Simulation summary

Compound & Symmetry & System & Functional & Remark & Result \\
\hline
In2WB2 & Imm2 & +3.38% [100]/[010] shear strain & GGA-PBEsol & - & average nearest-neighbor distance ⟨d_NN⟩ 2.103 Å; minimum distance from B to its nearest neighbors 1.718 Å; distance from boron to the furthest atom in its first coordination sphere 1.718 Å \\
Ag3AuI4 & P3m1 & - & PBE+D3 & doubtful: it includes the strain energy of another functional's geometry & formation energy per atom -0.29 eV per atom \\
Fe3Mo3ZrSi6 & Cmm2 & at p = 10 GPa & SevenNet-0 (machine-learned potential) & not the ground state & volume 13.4 Å^3/atom \\
Sn2Ga2Ni3 & Cm & uniaxial [100] strain of +1% & DFT-LDA & - & calculated bandgap 0.00 eV \\